Formula & Space group & System & Method & Remark & Result & measured \\
\hline
orthorhombic F5 N2 Sb1 & Immm, no. 71 & - & r2SCAN+D3(BJ) & doubtful & hole mass (harmonic mean over directions) 5.139 m_e & - \\
C16H8N2 & P-1 & at 3 GPa & rVV10 & - & hole mass (harmonic mean over directions) 1.874 m_e & - \\
monoclinic Cu1 Mn1 Na1 Se2 & Cm, no. 8 & +1.6% (001) biaxial strain, out-of-plane dimension fixed & r2SCAN meta-GGA & doubtful & hole mass (harmonic mean over directions) 0.466 m_e & - \\
tetragonal Ga1 Hg2 Li1 Se4 & I$\bar{4}$, no. 82 & - & WC & - & hole mass (harmonic mean over directions) 0.234 m_e; shear modulus (Hill average) 13.41 GPa; Young's modulus (Hill average) 36.64 GPa; elastic constant C11 55.86 GPa; elastic constant C12 41.73 GPa & - \\
tetragonal Al2 La1 Lu1 O6 & P4/mmm, no. 123 & - & DFT (PBEsol) & - & hole mass (harmonic mean over directions) 0.804 m_e & - \\
monoclinic Br2 Fe1 I2 Li1 & C2, no. 5 & (001) in-plane biaxial strain of -1.5% & r2SCAN meta-GGA & doubtful & hole mass (harmonic mean over directions) 1.701 m_e & - \\
monoclinic Cs2 Se5 & C2/m, no. 12 & - & r2SCAN meta-GGA & doubtful & hole mass (harmonic mean over directions) 0.569 m_e & - \\
Mg2Cd2TeSe3 & Cm & - & r2SCAN+D3(BJ)-ATM & doubtful & hole mass (harmonic mean over directions) 0.662 m_e & - \\
rhombohedral Cl6 K1 Na1 Sr2 & R3, no. 146 & (10$\bar{1}$0) in-plane biaxial strain of -2.4% & DFT-LDA & doubtful & hole mass (harmonic mean over directions) 1.516 m_e & - \\
tetragonal Br2 Cl2 Rb2 Zn1 & I4/mmm, no. 139 & - & r2SCAN meta-GGA & doubtful & hole mass (harmonic mean over directions) 1.964 m_e & - \\
cubic Cs2 Ir1 Na1 O6 & Fm$\bar{3}$m, no. 225 & - & DFT (PBEsol) & doubtful & hole mass (harmonic mean over directions) 4.736 m_e & - \\
tetragonal Br4 Cs2 Mn1 & I4/mmm, no. 139 & - & DFT-LDA & not the ground state & hole mass (harmonic mean over directions) 0.514 m_e; largest spin moment on one atom 4.294 μB & - \\
monoclinic C$_2$H$_9$N$_{11}$O$_8$ & C2/c, no. 15 & 2 GPa & vdW-DF3-opt2 & - & hole mass (harmonic mean over directions) 3.981 m_e & - \\
rhombohedral Nb2 O8 Pb3 & R$\bar{3}$m, no. 166 & in the Ba$_3$Nb$_2$O$_8$ lattice & DFT (PBEsol) & doubtful & hole mass (harmonic mean over directions) 2.622 m_e & - \\
orthorhombic Al2 Ga1 In3 Sb6 & C222, no. 21 & - & AM05 & doubtful: the gap is so narrow that the bands may be inverted & hole mass (harmonic mean over directions) 0.046 m_e & - \\
triclinic C$_{10}$H$_{11}$NTe & P$\bar{1}$, no. 2 & 4 GPa & r2SCAN+D3(BJ) & doubtful & hole mass (harmonic mean over directions) 1.658 m_e & - \\
tetragonal Al2 Pb1 S4 & I422, no. 97 & - & DFT (PBEsol) & - & hole mass (harmonic mean over directions) 1.036 m_e & - \\
C18H12Br4 & P-1 & - & r2SCAN+D3(BJ) & doubtful & hole mass (harmonic mean over directions) 0.554 m_e & - \\
CH8N4O4S & P-1 & at 2 GPa & optB88-vdW & doubtful & hole mass (harmonic mean over directions) 7.226 m_e & - \\
tetragonal Al1 Ga1 S4 Zn1 & I$\bar{4}$, no. 82 & +2.4% (001) biaxial strain, out-of-plane dimension fixed & r2SCAN+rVV10 & - & hole mass (harmonic mean over directions) 0.679 m_e & - \\
GaN & P42/mnm & - & mTASK & - & hole mass (harmonic mean over directions) 0.585 m_e & GaN (P63mc): hole mass 0.6 m_e (density-of-states) \\
Zn6STe5 & P3m1 & - & PBEsol+D3(BJ) & - & hole mass (harmonic mean over directions) 0.216 m_e & - \\
Na4CdAs2 & R-3m & - & LAK & - & hole mass (harmonic mean over directions) 0.772 m_e & - \\
orthorhombic Cd5 Hg1 S1 Te5 & Pmm2, no. 25 & - & TASK & - & hole mass (harmonic mean over directions) 0.277 m_e & - \\